Computed values

[phonons alone in PBEsol, with the spins held in order, at 300 K] FePd₂Pt₅ [P4/mmm, #123]: phonon contribution to the electrical resistivity at room temperature = 12.23 μΩ·cm, electron mean free path due to electron-phonon scattering at room temperature = 9.6 nm
[r2SCAN] As₄Ba₃Pd₄ [C2/m, #12]: formation energy = -0.97 eV atom⁻¹
[r2SCAN, from the optical spectrum] Er5Ge3C [P63/mcm]: ħω_p (Drude) = 2.03 eV
[r2SCAN+rVV10] GdAgTe2 [P-421m]: density ρ = 7.25 g cm⁻³, formation energy with respect to competing phases = 1 meV atom⁻¹, E_coh = 4.18 eV atom⁻¹; vs measured: GdAgTe2 (tetragonal, GdAgTe2 type): density = 7.02 g/cm³ (X-ray)
[HSE06 with spin-orbit coupling where it matters, at 300 K] Sr2Zn3O5 [Amm2], carriers: both: m*_DOS,e (HSE06) = 0.35 m₀, hole density-of-states effective mass (HSE06) = 9.28 m₀
[r2SCAN] AlO₃Y perovskite: density ρ = 5.35 g cm⁻³, formation energy with respect to competing phases = -1 meV atom⁻¹, E_coh = 6.88 eV atom⁻¹; vs measured: density = 5.37 g/cm³ (298 K, Ce-activated)
[r2SCAN] MgRhSn2 [Cmcm]: formation energy = -0.40 eV atom⁻¹
[r2SCAN] AlCuHg₂S₄ [I4̄, #82]: electronic contribution to the dielectric constant from r2SCAN = 8.31
[r2SCAN] Fe9ZnGe2 [I4/mmm], (001) surface: surface formation energy = 1.93 J/m^2
[HSE06] K₃NdO₈P₂ [P2₁/m, #11] (remark: 4f levels left out): calculated E_g (direct) = 6.80 eV
[Boltzmann equation in r2SCAN+rVV10] HfTe₃Tl₂ [P2₁/m, #11]: Wigner coherence term as a fraction of the total lattice thermal conductivity at room temperature (r2SCAN, Boltzmann transport) = 15.26 %, κ_ph anisotropy ratio (max/min, 300 K, r2SCAN-BTE) = 1.98, lowest principal lattice thermal conductivity at room temperature from the phonon Boltzmann equation with r2SCAN force constants = 0.42 W m-1 K-1, ⟨Γ/ω⟩ (phonon BTE, r2SCAN, 300 K) = 3.93 %, lattice thermal conductivity (κ_xx + κ_yy + κ_zz)/3 at room temperature (r2SCAN, BTE) = 0.58 W m-1 K-1
[HISS] ZnO [P63mc]: calculated HISS band gap = 3.35 eV, calculated difference between the lowest direct and fundamental band gaps (E_dir − E_g) in HISS = 0.00 eV; vs measured: ZnO (phase not stated): band gap = 3.37 eV (bulk literature value)
[r2SCAN+rVV10] Ni₂SbTb₅ (001) [I4/mcm, #140], spin-restricted: work function Φ = 3.86 eV
[r2SCAN] Sc₆Se₂Te [P2₁/c, #14]: resistivity ρ at 300 K = 198.4 μΩ·cm
[G₀W₀@r2SCAN (with r2SCAN's spin-orbit coupling added)] gamma-Y2Si2O7 [P21/c]: calculated direct bandgap E_g,dir (G0W0 with SOC) = 7.86 eV, calculated direct QP gap minus fundamental QP gap (G_0W_0, SOC included) = 0.09 eV
[r2SCAN] ordered ScMg₀.₇₅Zn₀.₂₅ (001) [P4/mmm, #123]: surface formation energy = 1.07 J/m^2